Computed values

compound  system  theory  remark  energy of the parent bulk crystal relative to bulk rutile (P42/mnm) [meV per cation]
2-cation-layer unsupported (112) slab of anatase TiO2 (space group I41/amd)  bare  one-shot HSE06 on r²SCAN+rVV10 orbitals and geometries  not checked against measurements; these methods wrongly put other TiO2 phases below rutile  -90.5
substrate-free film of 4 cation layers cut parallel to (001) from crystalline GeO2 of the α-PbO2 structure type (Pbcn)  indexed on a 4.3 × 5.3 × 4.8 Å cell, bare  r²SCAN+rVV10  not checked against measurements  99.7